Relaxed structures from a DFT study of Ru(EtCp)2 adsorbed on hydroxylated bixbyite Y2O3(111), with 3.1 bridging OH per nm²

They can include metastable forms and reference structures, such as a clean host or a free molecule. Learned potentials proposed many of the starting structures, and made any amorphous part.

A slab (C14H30O78RuY48), relaxed in r2SCAN+rVV10 with the first 49 atoms held:
171
Lattice="14.9658 0 0 -7.4829 12.9608 0 0 0 35" pbc="T T F"
H -1.825 3.313 5.002
H 5.525 9.718 5.001
H -3.696 12.884 5
H 0.259 6.599 5.153
H -1.896 9.438 5.152
H 1.629 9.884 5.155
O -1.912 3.443 5.949
O 5.454 9.578 5.948
O -3.539 12.895 5.947
O 0.044 6.606 6.089
O -1.782 9.615 6.089
O 1.737 9.692 6.09
O 3.625 6.319 6.573
O -3.821 6.657 6.573
O 0.195 12.936 6.573
O 10.947 0.073 6.771
O 9.253 3.142 6.771
O 2.075 3.438 6.77
O 5.58 3.372 6.772
O 7.615 6.438 6.772
O 9.425 9.44 6.77
Y -1.958 5.545 7.085
Y 3.656 8.487 7.086
Y -1.699 11.879 7.085
Y 3.739 2.058 7.239
Y 7.326 2.067 7.162
Y 11.31 2.204 7.24
Y 9.509 5.306 7.162
Y 5.612 5.577 7.162
Y 7.397 8.688 7.24
Y 1.765 5.472 7.426
Y -0.001 8.637 7.362
Y -3.624 8.691 7.426
Y 1.857 11.748 7.427
Y 0.221 2.395 7.503
Y -5.519 11.567 7.505
Y 5.295 11.95 7.504
O 1.839 0.818 7.775
O 13.335 1.179 7.775
O 7.274 10.954 7.776
O 5.481 0.798 8.087
O 11.531 4.343 8.086
O -0.264 4.528 8.118
O 5.435 7.81 8.087
O 3.69 10.464 8.118
O -3.429 10.92 8.118
O -1.657 7.545 8.301
O 1.773 7.75 8.301
O -0.12 10.617 8.302
O 7.571 2.315 9.306
O 5.703 5.24 9.306
O 9.171 5.393 9.306
O 11.028 1.927 9.477
O 3.64 2.441 9.477
O 7.777 8.583 9.477
O 2.043 5.152 9.644
O -4.04 8.611 9.644
O 1.994 12.151 9.643
O 0.229 2.149 9.736
O -5.735 11.683 9.738
O 5.505 12.08 9.735
Y 2.1 0.945 10.113
Y 13.094 1.344 10.112
Y 7.252 10.663 10.115
Y 5.616 1.342 10.187
Y 10.993 4.191 10.188
Y 5.838 7.42 10.187
Y 0.003 4.325 10.332
Y -3.738 10.789 10.332
Y 3.734 10.801 10.324
Y 7.482 4.317 10.359
Y 9.131 1.219 10.481
Y 3.973 4.439 10.483
Y 1.874 7.283 10.531
Y 9.342 7.294 10.479
Y -2.109 7.686 10.536
Y 0.227 10.942 10.532
O -0.233 6.488 10.914
O 1.975 9.514 10.901
O -1.745 9.91 10.916
O 4.026 0.021 11.014
O 12.931 3.47 11.011
O 5.487 9.458 11.015
O 7.186 0.069 11.183
O 11.31 6.19 11.182
O 3.95 6.696 11.182
O 5.784 3.228 11.392
O 9.274 3.393 11.391
O 7.384 6.328 11.39
O 13.182 0.864 12.351
O 1.644 1.107 12.354
O 7.615 10.981 12.353
O 0.271 4.136 12.547
O -4.031 10.654 12.549
O 3.759 11.125 12.541
O 9.538 0.833 12.578
O 3.435 4.279 12.582
O 9.461 7.838 12.571
O 1.655 7.441 12.824
O -1.861 7.807 12.845
O 0.216 10.669 12.836
Y 2.17 9.636 13.127
Y -1.76 3.16 13.216
Y -0.228 6.265 13.165
Y 5.617 9.851 13.222
Y -1.94 10.011 13.16
Y -3.863 12.898 13.218
Y 7.482 12.957 13.287
Y 3.662 6.421 13.413
Y -3.754 6.581 13.424
Y 0.087 12.923 13.417
Y 9.357 3.055 13.542
Y 5.449 3.328 13.543
Y 7.641 6.573 13.54
Y 11.314 0.149 13.572
Y 1.952 3.085 13.577
Y 9.174 9.717 13.574
O 7.349 2.199 13.925
O -2.08 5.194 13.874
O 9.383 5.262 13.925
O 5.709 5.494 13.925
O 3.997 8.566 13.894
O -1.94 12.15 13.889
O 3.811 1.965 14.104
O 11.354 2.313 14.102
O 7.271 8.671 14.098
O -0.048 2.031 14.568
O 5.743 11.9 14.566
O -5.695 11.98 14.568
O 1.922 5.215 14.725
O -4.011 8.652 14.71
O 1.995 12.049 14.733
H 1.212 7.729 15.217
H -0.288 2.032 15.498
H 5.871 11.68 15.492
H -5.581 12.179 15.501
H -3.725 8.673 15.626
H 0.363 10.306 15.554
H 1.854 5.343 15.675
C 0.299 8.054 15.702
H 1.992 11.925 15.686
C -0.144 9.408 15.887
H -2.762 10.927 16.104
H -0.658 6.108 16.316
C -0.677 7.189 16.3
H 3.061 9.809 16.442
C -1.382 9.388 16.617
C -1.7 8.01 16.865
H 4.067 11.189 16.886
C -2.195 10.594 16.983
H -1.511 11.419 17.2
C 3.574 10.296 17.274
H -2.564 7.644 17.4
H 4.35 9.611 17.619
Ru 0.204 8.482 17.817
H -3.903 9.621 17.919
H 1.93 11.457 18.074
C -3.139 10.366 18.155
H 2.974 7.705 18.311
C 2.611 10.663 18.397
H -3.654 11.29 18.419
C 2.112 8.121 18.809
C 1.793 9.514 18.9
H -2.591 10.013 19.032
H 3.178 11.082 19.238
C 1.091 7.376 19.475
H 1.052 6.303 19.575
C 0.564 9.618 19.632
H 0.059 10.541 19.876
C 0.133 8.303 19.987
H -0.757 8.052 20.543
